Simulation summary

formula	space group	case	functional	remark	net spin moment [Bohr magnetons per atom]
Sn$_{2}$Rh$_{2}$Ce	P4/nmm	-	mBEEF	-	0.22
Ni$_{3}$Fe$_{2}$Mn$_{5}$(110) surface	P4/mmm	4.0-Å-thick slab	GGA-PBEsol	-	2.64
InFe$_{6}$Ge	P4/mmm	-	r2SCAN meta-GGA	-	1.91
Ni$_{3}$CoY$_{2}$Ge$_{4}$	P-4m2	-	optPBE-vdW	-	0.09
Pt$_{2}$CoCr	I4/mmm	-	optPBE-vdW	not the ground state	0.88
GaIrFeTi(110) surface	F-43m	8.4-Å-thick slab	GGA-PBEsol	-	0.18
B2 AlGd	-	-	r2SCAN meta-GGA	-	3.59
RuMnTa$_{2}$	P4/mmm	-	HSE06 hybrid DFT	-	0.00